crystal, space group, case, functional, remark, result
tetragonal BaCdAu2Ga, "I-4m2, No. 119", -, PBEsol, -, N(E) within ~0.2 eV of EF 0.535 states/eV per atom; Hill shear modulus 14.61 GPa; VRH-averaged elastic modulus E 40.84 GPa; elastic stiffness c11 82.93 GPa; elastic stiffness c12 52.04 GPa; elastic stiffness c13 61.10 GPa
trigonal Co2AgAl, "P3m1, No. 156", -, r²SCAN+rVV10, -, N(E) within ~0.2 eV of EF 0.432 states/eV per atom; average electron speed at the Fermi level 4.293 10⁵ m/s; spin polarisation of the electronic states near the Fermi level -34.98 %; maximum spin magnetic moment on a single atom 2.084 μB
orthorhombic Ca2Au, "Cmce, No. 64", uniaxial strain ε = +0.5% along [100], r2SCAN, -, N(E) within ~0.2 eV of EF 0.743 states/eV per atom
tetragonal LaZrAs, "P4/nmm, No. 129", -, optB88-vdW, -, N(E) within ~0.2 eV of EF 0.878 states/eV per atom
Nb3Co2Cu, P-3m1, +2% uniaxial strain along [11-20], HISS, -, N(E) within ~0.2 eV of EF 0.496 states/eV per atom; energy difference ΔE with respect to the unstrained lattice 4.749 meV per atom; uniaxial stress σ (positive in tension) 5.341 GPa
Hf2CoSn3, Cmmm, -, PBEsol, -, N(E) within ~0.2 eV of EF 0.834 states/eV per atom; Hill shear modulus 31.16 GPa; VRH-averaged elastic modulus E 84.66 GPa; Poisson's ratio (Voigt–Reuss–Hill average) 0.358; vL (polycrystal) 3.853 km s⁻¹; transverse elastic wave velocity in the polycrystal 1.810 km s⁻¹
monoclinic WMoAl2, "Pm, No. 6", -, HSE06, -, N(E) within ~0.2 eV of EF 0.404 states/eV per atom
Mg2Sc2Au3Zn, P-4m2, -, r²SCAN+SOC, -, N(E) within ~0.2 eV of EF 0.468 states/eV per atom
cubic Mo3Ni, "Pm-3n, No. 223", -, r²SCAN+rVV10, -, N(E) within ~0.2 eV of EF 1.043 states/eV per atom
Pd3Si2, R-3m, +1.2% biaxial strain in the (0001) plane, LDA, -, N(E) within ~0.2 eV of EF 0.495 states/eV per atom
hexagonal HfVS2Te2, "P-6m2, No. 187", using the HfMoS2Te2 cell parameters, r²SCAN+rVV10, -, N(E) within ~0.2 eV of EF 0.334 states/eV per atom; spin polarisation of the electronic states near the Fermi level -9.60 %; maximum spin magnetic moment on a single atom 1.291 μB
orthorhombic HfCu, "Pmma, No. 51", -, r²SCAN+SOC, -, N(E) within ~0.2 eV of EF 1.307 states/eV per atom; average electron speed at the Fermi level 2.206 10⁵ m/s
cubic TiNbMo4, "F-43m, No. 216", -, LDA, -, N(E) within ~0.2 eV of EF 0.882 states/eV per atom
rhombohedral LiTi2C, "R3m, No. 160", -, rev-vdW-DF2, -, N(E) within ~0.2 eV of EF 0.913 states/eV per atom; average electron speed at the Fermi level 1.901 10⁵ m/s
V2MoTe6, C2/m, "-2.25% uniaxial strain along [010], other dimensions held", rVV10, -, N(E) within ~0.2 eV of EF 0.498 states/eV per atom; energy difference ΔE with respect to the unstrained lattice 4.611 meV per atom; uniaxial stress σ (positive in tension) -2.420 GPa
tetragonal Ti2TaBi, "P4/mmm, No. 123", -, MS-B86bl, -, N(E) within ~0.2 eV of EF 0.816 states/eV per atom; average electron speed at the Fermi level 3.291 10⁵ m/s
PdZnSb2, P-3m1, -, AM05, -, N(E) within ~0.2 eV of EF 0.382 states/eV per atom; average electron speed at the Fermi level 6.802 10⁵ m/s
tetragonal HfRuGa5, "P4/mmm, No. 123", -, WC, -, N(E) within ~0.2 eV of EF 0.371 states/eV per atom
orthorhombic Y4As3Sb, "Cmmm, No. 65", -, OFR2, -, N(E) within ~0.2 eV of EF 0.103 states/eV per atom
tetragonal Ca2YGa3, "P4/mmm, No. 123", -, revTPSS, -, N(E) within ~0.2 eV of EF 0.437 states/eV per atom
D022 niobium trialuminide, "I4/mmm, No. 139", -, WC, -, N(E) within ~0.2 eV of EF 0.164 states/eV per atom; average electron speed at the Fermi level 2.902 10⁵ m/s
rhombohedral NbMo2CrO6, "R3, No. 146", -, r2SCAN, doubtful, N(E) within ~0.2 eV of EF 0.170 states/eV per atom; spin polarisation of the electronic states near the Fermi level -99.60 %; maximum spin magnetic moment on a single atom 2.350 μB
Au3Li, P4/mmm, on the lattice of Au3Zn, HSE06, -, N(E) within ~0.2 eV of EF 0.255 states/eV per atom
tetragonal ZrAuGe2, "P4/mmm, No. 123", -, LAK, -, N(E) within ~0.2 eV of EF 0.381 states/eV per atom
tetragonal ZrV2N, "P4/nmm, No. 129", using the ZrTa2N cell parameters, r2SCAN, -, N(E) within ~0.2 eV of EF 0.912 states/eV per atom
tetragonal SrMgPd6, "P4/mmm, No. 123", -, SCAN, -, N(E) within ~0.2 eV of EF 0.852 states/eV per atom
HfZrTi2Si4, Pm, -, HSE06, -, N(E) within ~0.2 eV of EF 0.162 states/eV per atom
W2TiSiC4, P3m1, -1% biaxial strain in the (0001) plane, PBEsol, -, "N(E) within ~0.2 eV of EF 0.453 states/eV per atom; energy difference ΔE with respect to the unstrained lattice 2.355 meV per atom; average in-plane normal stress (+ tensile, − compressive) -3.197 GPa"
hexagonal Pd2Ge, P-62m, "+3% biaxial strain in the (0001) plane, other dimensions held", r²SCAN+SOC, -, "N(E) within ~0.2 eV of EF 0.251 states/eV per atom; energy difference ΔE with respect to the unstrained lattice 29.30 meV per atom; average in-plane normal stress (+ tensile, − compressive) 9.568 GPa"
tetragonal ZrPd2Ag, "I4/mmm, No. 139", -, LDA, -, N(E) within ~0.2 eV of EF 0.373 states/eV per atom; average electron speed at the Fermi level 5.430 10⁵ m/s
cubic CaHgNi4, "F-43m, No. 216", -, LAK, "doubtful: the cells may be in different spin or electronic states, so their differences needn't come from the stated change", N(E) within ~0.2 eV of EF 0.888 states/eV per atom
NbCu4, I4/m, -, r2SCAN, -, N(E) within ~0.2 eV of EF 0.612 states/eV per atom